| crystal | case | theory | remark | segregation energy E_seg (zero: solute substituting in bulk NiSi, negative: bound) [eV] |
|---|---|---|---|---|
| Si substituting for Ni at the (011) twin boundary in MnP-type NiSi | substituting for Ni 3.1 Å from the boundary plane, one antisite atom per 0.66 nm² | r²SCAN | not checked against measurements | -0.14 |